Calculated properties

PBE run on orthorhombic BiSbSn2O7 [Imma] finished: density = 7.377 g/cm^3, mean distance to the closest neighbouring atom = 2.148 angstrom, lattice parameter a = 7.560 angstrom, cell parameter along the b axis = 7.571 angstrom, unit-cell edge length c = 10.70 angstrom, mean nearest-neighbour (NN) distance of bismuth for a coordination number of 8 = 2.541 angstrom
PBE run on YAlSc2In2N6 [C2] finished: density = 5.963 g/cm^3, mean distance to the closest neighbouring atom = 2.190 angstrom, lattice parameter a = 5.598 angstrom, cell parameter along the b axis = 9.769 angstrom, unit-cell edge length c = 5.574 angstrom, cell angle beta (conventional cell) = 108.4 deg
r2SCAN run on monoclinic AlIn2Ga3As6 [Cm] finished: density = 5.142 g/cm^3, mean distance to the closest neighbouring atom = 2.480 angstrom, lattice parameter a = 21.42 angstrom, cell parameter along the b axis = 4.112 angstrom, unit-cell edge length c = 7.113 angstrom, cell angle beta (conventional cell) = 109.3 deg
PBEsol run on InAlGa3Sb5 [Pm] finished: density = 5.314 g/cm^3, mean distance to the closest neighbouring atom = 2.665 angstrom, mean nearest-neighbour (NN) distance of gallium for a coordination number of 4 = 2.668 angstrom, mean nearest-neighbour (NN) distance of aluminum for a coordination number of 4 = 2.680 angstrom